Calculated properties

rMS-RPBEl predicts that the (100) surface plane of Ir₅Ru in Cmmm (5.7 Å thick) has a vacuum work function of 5.19 eV.

SCAN+rVV10 gives the (001) surface of TaVSi in Pnma (11.8 Å film) a vacuum work function of 4.48 eV.

r2SCAN meta-GGA predicts that the (110) surface of Sc4FeGa3 in P4/mmm (11.3 Å film) has a vacuum work function of 3.88 eV.

HSE06 hybrid DFT gives the (101) surface plane of Cu₂Sc₂Sn in P4/mbm (4.7 Å thick) a vacuum work function of 3.18 eV.

r2SCAN meta-GGA predicts that the (0001) surface plane of indium(I) selenide in P6₃/mmc (16.9 Å thick) has a vacuum work function of 3.45 eV.

vdW-DF-C09 gives the (110) surface plane of AuCu₂Zn in Pmm2 (4.3 Å thick) (remark: doubtful) a vacuum work function of 4.64 eV.

DFT-LDA predicts that the (112̄0) surface plane of C₂InSSc₄ in P6̄m2 (8.4 Å thick) has a vacuum work function of 3.57 eV.

DFT (PBEsol) gives the (100) surface plane of AsScY in P4/nmm (4.1 Å thick) a vacuum work function of 3.29 eV.